Computed values

Within r²SCAN+D3(BJ)-ATM+SOC, the neutral V_N defect (site 3 of 4) in TaW₃N₄ in #25 (32-atom cell, from the pure elements) (remark: doubtful: it includes the strain energy of another functional's geometry) is found to have a formation energy of 1.48 eV. The As_P defect in Ag₂PO₄ in #70 (1 in 6) was studied in AM05 (remark: doubtful: it includes the strain energy of another functional's geometry), where its substitution energy equals 4.02 eV.